DFT results

- (303̄1) CaCu5-type ThNi₅ surface: r²SCAN WF 4.0 eV